DFT results

r2SCAN+U+rVV10 run on hexagonal W2Br3Cl3 in P-62m finished: calculated band gap Eg = 3.69 eV
r2SCAN+U run on orthorhombic CsVOF3 in Pbam finished: formation energy from the elements = -3.01 eV per atom
DFT-r2SCAN run on monoclinic Ni2CoAlS4 in Cm finished: formation energy from the elements = -0.68 eV per atom
DFT-r2SCAN run on tetragonal LaIrI in P4/nmm finished: volumetric mass density = 8.25 g/cm³, decomposition energy ΔEd (compound minus competing phases) = 218 meV atom⁻¹, atomisation energy per atom = 5.19 eV per atom, electronic DOS g(EF) = 0.46 per eV per atom
DFT-r2SCAN run on Sr3MoO6 in R-3 finished: formation energy from the elements = -2.84 eV per atom
DFT-r2SCAN run on SrHg3 in P63/mmc finished: net magnetic moment μ = 0.00 μ_B/atom
DFT-PBEsol run on CaS·2H2O in P4mm, compare: mixture finished: volume calculated with the PBEsol functional = 10.11 Å3/atom, formation energy calculated with the PBEsol functional = -1.322 eV per atom
DFT-PBE run on monoclinic CeFe4Pd11 in C2/m finished: largest local moment = 3.33 μB, magnetization = 0.00 T, absolute DOS spin polarization at EF = 0.0 %, min(E_non-FM) − EFM = -6 meV per magnetic atom